First-principles data

ThIrSb (space group F-43m), temperature: 300 by derived from AMSET without the carriers' screening of phonons (r2SCAN's bands fitted to HSE06's, with spin-orbit coupling), and from the phonons' Boltzmann equation (r2SCAN) -> peak p-type ZT at 900 K with the lattice thermal conductivity scaled from 300 K 3.38
YAgTe2 (space group P3m1), temperature: 300 by derived from AMSET without the carriers' screening of phonons (r2SCAN's bands fitted to HSE06's, with spin-orbit coupling), and from the phonons' Boltzmann equation (r2SCAN) -> peak p-type ZT at 900 K with the lattice thermal conductivity scaled from 300 K 1.55
Ag2ZnGeTe4 (space group Pc), temperature: 900, bands: hse06, carriers: holes, doping: 19 by derived from AMSET without the carriers' screening of phonons (r2SCAN's bands fitted to HSE06's, with spin-orbit coupling), and from the phonons' Boltzmann equation (r2SCAN+rVV10) -> peak p-type ZT at 900 K with the lattice thermal conductivity scaled from 300 K 2.47
Bi2SeS2 (space group R3m) by derived from AMSET without the carriers' screening of phonons (r2SCAN's bands fitted to HSE06's, with spin-orbit coupling), and from the phonons' Boltzmann equation (r2SCAN+rVV10) -> peak p-type ZT at 900 K with the lattice thermal conductivity scaled from 300 K 0.74